With r2SCAN meta-GGA, we obtain for wurtzite-type GaN with magnesium substituted on 8.33% and hafnium on 8.33% of the cation sites ((0001) layer biaxially strained by 0%, one Ga40Mg4Hf4N48 quasirandom cell, no configurational averaging) (remark: not checked against measurements) a clamped static relative permittivity perpendicular to the c axis of 9.93 and a static dielectric constant along c at fixed strain of 11.95.
Calculations on 1-hexene adsorbed on amorphous Si3N4, surface groups: 4.3 NH2/nm² + 4.3 NH/nm² (1.16 nm² supercell) with r²SCAN+rVV10 (remark: not checked against measurements; one patch of a glass that a learned potential made; the slab has a lower form) yield a molecular adsorption energy, E(surface + molecule) − E(surface) − E(molecule) of -0.65 eV.
With r²SCAN-D4/SMD//B3LYP-D4, we obtain for the wet-etch step in which aqueous HF2⁻ breaks the Si-H bond of SiGe (modeled as the cluster SiH2(GeH3)-H) (explicit solvation by 3 further H2O, 1 mol dm⁻³ etchant, by an associative mechanism) (remark: this method missed its lab check) a ΔGRC relative to isolated reactants (T = 25 °C) of 29.5 kJ/mol, a relative Gibbs energy of TS1 (Si-F formation, 25 °C, separated reactants taken as zero) of 59.3 kJ/mol, a Gibbs free energy of the intermediate (adduct) relative to the separated reactants at 25 °C of 52.7 kJ/mol, a free energy of the second transition state (Si–H bond breaking and hydrogen transfer) with respect to the isolated reactants at 25 °C of 62.5 kJ/mol and a ΔG of the product complex vs. separated reactants (25 °C) of -47.6 kJ/mol.
With r²SCAN+rVV10, we obtain for an unsaturated bond on a Ge atom bonded to three other Ge atoms, close to the interface of SiO2 on Ge(001) (0.7 Å into the Ge from interface 1, total charge 0, reaction: Ge• + HF → Ge-F + H) (remark: one path at one site in one model; the released atom ends up bonded, not free; an end point may not be fully relaxed; not checked against measurements) an Ea,fwd of 1.76 eV, a back-reaction barrier, Eb,rev of 1.18 eV and an EFS − EIS of 0.58 eV.
With ωB97M-V//ωB97X-D3(BJ), we obtain for the gas-phase dissociation ZrF(OH)3 → ZrF(OH)2 + OH (remark: not checked against measurements) an energy required to break the bond at T = 0 K of 5.44 eV.
Calculations on the gas-phase dissociative electron attachment e⁻ + GeCl4(PMe3) → GeCl4⁻ + PMe3 with ωB97M-V//ωB97X-D3(BJ) (remark: not checked against measurements) yield a 0 K thermochemical threshold energy of -1.57 eV.
With HSE06 hybrid DFT, we obtain for Hf-site Re (Re_Hf) in ferroelectric orthorhombic hafnium oxide (remark: spin-orbit coupling matters here, and is left out; less sure for a partly filled d or f shell; the host's gap may be too narrow) a (0/−) defect level above the top of the valence band of 4.43 eV and a (0/−) defect level below the bottom of the conduction band of 1.64 eV.
With r²SCAN+rVV10, we obtain for the reaction [C5H7O2]* + Hf(NMe2)4 → NMe2* + [C5H7O2]Hf(NMe2)3* (Hf(NMe2)4 = tetrakis(dimethylamido)hafnium) at a full inhibitor layer of acetylacetone (enol) (bound by Hacac + OH* → C5H7O2* + H2O; 3.0 per nm²) on hydroxylated m-ZrO2(-111) with 4.5 bridging OH/nm² (1.33 nm² supercell) (remark: not checked against measurements; from a constrained structure, not a true saddle) an apparent activation energy relative to the separated reactants of 3.22 eV and an Ea from the adsorbed state of 3.84 eV.
Calculations on a shorted capacitor of polar (Pca21) Hf0.5Zr0.5O2 (001) between W(110) electrodes (8 cation planes thick, ordered alloy, bcc W strained to fit the film, abrupt single-domain model, polarization counted from cubic fluorite, with 1 O added for each outermost cation at its top interface, polarized away from the top interface) with PBEsol on r²SCAN+rVV10 geometries (remark: not checked against measurements; includes any change in the interface's reconstruction) yield a relative formation energy ΔEf (stoichiometric interface as zero, O2 reservoir at 0 K, uncorrected) of -3.80 eV per O added.
With ωB97X-D3(BJ), we obtain for the gas-phase abstraction TiF4 + SiCl3 → TiF3 + SiCl3F a net atomic charge of Ti in the first product by Hirshfeld partitioning of 0.78 e, a d(Si–F) of the new bond in the second product of 1.58 Å, a MBO(Si–F) for the new bond in the second product of 1.18 and a charge on the silicon centre in the second product by Hirshfeld partitioning of 0.42 e.
With BEEF-vdW on rescaled rev-vdW-DF2 geometries, we obtain for inward transport of nitrogen atoms at the (110)-oriented molybdenum surface (N coverage 1.8 atoms/nm², from the most stable surface site to the most stable subsurface site up to 2.15 Å deep) an overall barrier height excluding zero-point energy of 2.08 eV.
Calculations on the reaction Co(iPr-amd)2(g) + 9 H2(g) → Co(s) + 4 HCN(g) + 12 CH4(g) (iPr-amd: N,N'-diisopropylacetamidinate) with optB88-vdW//rev-vdW-DF2 (remark: this method missed its lab check, putting depositions too far uphill) yield an E_elec(products) − E_elec(reactants) of -2.50 eV, a Gibbs free energy change at 200 °C for gaseous reactants and products each at 1 bar of -7.25 eV, a Gibbs free energy change at 300 °C for gaseous reactants and products each at 1 bar of -8.33 eV and a Gibbs free energy change at 400 °C for gaseous reactants and products each at 1 bar of -9.36 eV.
Calculations on the Zn(C2H5)Cl* fragmentation step giving ZnCl* + C2H5* on an Rh(111) slab with harmonic transition-state theory on RPBE//rev-vdW-DF2 (remark: only an estimate, as no saddle converged; a reactant or product has no intact minimum) yield a 300 °C reverse rate constant per site at unit coverages, log10(k/s⁻¹) of 4.6.
Calculations on the SiCl3 + HCl abstraction channel of the gas-phase Cl + SiHCl3 reaction with PW6B95-D3(BJ)//ωB97X-D3(BJ) yield a ΔH of reaction at 298 K of -52.7 kJ/mol.
Calculations on Si in place of one Al atom in the top plane of the Al-terminated NiAl(100) surface with rev-vdW-DF2 yield a vertical offset of Si above the highest atoms of the clean substrate of -0.04 Å, an off-site displacement of Si of 0.04 Å, a distance from the silicon atom to its nearest nickel neighbor of 2.42 Å, a distance from the silicon atom to its nearest aluminum neighbor of 2.82 Å, a QTAIM charge of Si of -0.27 e and a max. host atom displacement of 0.04 Å.
Calculations on a Ga atom (bonded to 4 O; 3.94 Å from the defect) at an O vacancy holding two H (charge +2; as one H on metal and a hydroxyl; the missing O was bonded to 3 In and 1 Ga; nearest metals In at 2.2 Å, In at 2.2 Å, In at 2.3 Å, Ga at 2.4 Å and In at 3.1 Å) in amorphous In-Ga-Zn-O (In:Ga:Zn = 4:1:1) with LAK on r²SCAN geometries (remark: such values missed their lab check; a learned potential made the glass) yield a ⁷¹Ga quadrupole coupling constant (C_Q) of 12.9 MHz.
With HSE06 ΔSCF on r²SCAN+rVV10 geometries, we obtain for a C atom (in C2H6N; bonded to 3 H and N; one of 2 alike) of reacted Sn(NMe2)4 (split into C6H19N3Sn (with H from the slab, on Si) and C2H6N (on Si)) on OH/H-terminated Si(100)-(2×1) (one of each per dimer, all OH on the same side of the dimer row) (θ = 0.85 nm⁻²) (remark: its lab check passed, but had no case like this; other products may be lower) an EB(C 1s) (adsorbate-free surface E_vac = 0, calibrated to one experimental line) of 290.02 eV.
Calculations on an In atom (bonded to 6 O; to 7 O without the defect; 3.45 Å from the defect) at an O vacancy (charge 0; the missing O was bonded to 2 In and 2 Zn; nearest metals In at 2.1 Å, Zn at 2.1 Å, Zn at 2.6 Å, In at 3.2 Å and In at 3.5 Å) in amorphous In-Ga-Zn-O (In:Ga:Zn = 4:2:3) with HSE06 on r²SCAN geometries (remark: such values missed their lab check, which had only other elements; a learned potential made the glass; it may ionize in a larger cell; includes a lasting rearrangement of the glass) yield a ¹¹⁵In quadrupole coupling C_Q (eQV_zz/h) of 141 MHz.
With HSE06 (partly with r²SCAN force constants) + T-matrix and Boltzmann transport, we obtain for a vacancy on the As sublattice of zinc-blende aluminum arsenide (F-43m) (N_defect = 1e20 cm^-3, charge state +3, free-carrier scattering omitted) (remark: the same calculation in r2SCAN missed its lab check on dopants that give free carriers; the defect's scattering is probably a little low; a lower structure may have been missed; this charge state may not be the stable one) an average rate of phonon scattering by defects at 0.5 THz of 0.17 ns⁻¹, an average rate of phonon scattering by defects at 1 THz of 3.1 ns⁻¹, an average rate of phonon scattering by defects at 1.5 THz of 20 ns⁻¹, an average rate of phonon scattering by defects at 2 THz of 95 ns⁻¹, an average rate of phonon scattering by defects at 3 THz of 140 ns⁻¹ and an average rate of phonon scattering by defects at 4 THz of 140 ns⁻¹.
Calculations on an isolated Ag adatom on clean β-Mo2N(001) with rev-vdW-DF2 (remark: the same calculation in r2SCAN+rVV10 missed its lab check on barriers) yield an adatom migration barrier for hopping in the most favourable direction of 0.799 eV and a surface migration energy by the hopping mechanism, second easiest direction of 0.889 eV.
With r2SCAN meta-GGA, we obtain for an O atom (bonded to 3 Ga; 2.39 Å from the defect) at interstitial H (charge -1; as H on metal; nearest metals Ga at 1.5 Å, Ga at 2.9 Å, Ga at 2.9 Å, Ga at 3.0 Å and Ga at 3.3 Å) in amorphous Ga2O3 (remark: not checked against measurements; a learned potential made the glass; usually not the lowest form at this charge; without the cell's charged background, about 0.2 eV higher per unit of positive charge; with the core hole its sign may differ) an O 1s XPS binding energy shift (initial-state approximation) referenced to the mean of all O sites in the defect-free film of -0.25 eV and a defect-induced initial-state shift in the O 1s binding energy of the same atom of -0.12 eV.
With rev-vdW-DF2//r²SCAN+rVV10, we obtain for tetrakis(dimethylamido)hafnium adsorbed on a full inhibitor layer of 1-octanethiol (bound by OctSH → C8H17S* + ½ H2; 6.1 per nm²), less one molecule per cell, on bare Cu(111) (1.48 nm² cell) (remark: not checked against measurements) a molecular adsorption energy, E(surface + molecule) − E(surface) − E(molecule) of -0.53 eV.
With HSE06 hybrid DFT, we obtain for the N-vacancy pair (N_C–V_C) in zinc-blende silicon carbide (minimum-energy configuration at every charge state) (remark: a charge isn't stable at this strain; not checked against measurements) a change in defect formation energy at -2% biaxial strain in the (001) plane, most favorable orientation, charge state -1, Fermi level at the VBM of -284 meV and a change in defect formation energy at +2% biaxial strain in the (001) plane, most favorable orientation, charge state -1, Fermi level at the VBM of -244 meV.
Calculations on the etch step (*Ge)3GeCl + HF(g) → (*Ge)2GeClF + *GeH (HF breaking the Ge-Ge back bond) on Ge(111):Cl (1 Cl per top Ge) (1.25 nm² surface cell) with rev-vdW-DF2//r²SCAN+rVV10 (remark: not checked against measurements) yield a pre-reaction adsorption energy (negative = favorable) of -0.13 eV and a reaction energy from separated reactants to product of 0.94 eV.